DFT results

1. CaCuRuSi2 [I-4m2]: PBEsol (remark: without LO-TO splitting) highest Γ-point phonon frequency 394 cm-1